Computed values

rock-salt AgCl [Fm3̄m], (110) surface, AgCl-terminated, with AgCl beneath, from the bulk band edges; DFT-r2SCAN; VBM depth below vacuum 6.47 eV [measured: AgCl (Fm-3m): ionisation energy = 7.55 eV (UPS)]